{"compound": "Fe5Co4 intermetallic", "space_group": "I4/mmm", "system": "(210)-oriented surface", "method": "DFT (r2SCAN)", "surface formation energy [J m-2]": 2.84}
{"compound": "ZrIrSn", "space_group": "P-62m", "method": "DFT (PBEsol)", "heat of formation [eV atom⁻¹]": -0.76}
{"compound": "YMoB4", "space_group": "Pbam", "method": "hybrid DFT (HSE06)", "calculated bandgap energy [eV]": 0.52, "measured": "band gap = 0.28 eV (resistivity vs temperature)"}
{"compound": "fcc indium", "method": "DFT (r2SCAN)", "magnetic moment per atom [Bohr magnetons per atom]": 0.00}